| crystal | case | method | remark | lg of the uptake rate on surface-oxidised Mo relative to that on SiO2, at 150 °C | lg of the uptake rate on surface-oxidised Mo relative to that on SiO2, at 250 °C | lg of the uptake rate on surface-oxidised Mo relative to that on SiO2, at 350 °C |
|---|---|---|---|---|---|---|
| native molybdenum oxide, modeled as amorphous MoO3 with 4.1 OH groups per nm², compared with amorphous SiO2 with 4.1 OH groups per nm² | initial uptake of tetrakis(ethylmethylamido)hafnium with no inhibitor, precursor supplied at 10 Pa | transition-state theory on HSE06-D3(BJ)//r2SCAN+rVV10 (no better than guessing on published processes) | r2SCAN+rVV10 missed its lab check on sticking probabilities; first steps on ideal surfaces, not a film's selectivity; one patch of a glass that a learned potential made; the slab has a lower form; this approach missed its lab check on selectivity; uptake on SiO2 may be too high; uptake on oxidised Mo may be too high | 0.0 | 0.0 | 0.0 |